r²SCAN run on BaS2 (I4/mcm) finished: lattice constant a = 6.363 Å, lattice constant c = 8.208 Å, density = 4.027 g/cm³, mean distance to the nearest neighbour = 2.494 Å [experimental value: BaS2 (YbS2 type, C2/c): density 3.84 g/cm³ (single crystal, X-ray density, X-ray diffraction)]